Si grain-boundary diffusion in fcc Ir along the Σ5 (210)[001] symmetric tilt boundary; DFT (PBEsol) (remark: the same calculation in r2SCAN missed its lab check); substitutional silicon energy relative to the most stable silicon state there: 0.00 eV; energy of substitutional Si paired with an Ir-site vacancy, relative to the lowest-energy Si state there: 1.37 eV; interstitial or interstitialcy Si defect energy, with the most stable Si state there as zero: 0.46 eV
Si diffusion along the Σ5 (001) twist grain boundary in bcc Mo; RPBE (remark: the same calculation in r2SCAN missed its lab check); substitutional silicon energy relative to the most stable silicon state there: 0.00 eV; energy of substitutional Si paired with an Mo-site vacancy, relative to the lowest-energy Si state there: 1.29 eV; interstitial or interstitialcy Si defect energy, with the most stable Si state there as zero: 1.01 eV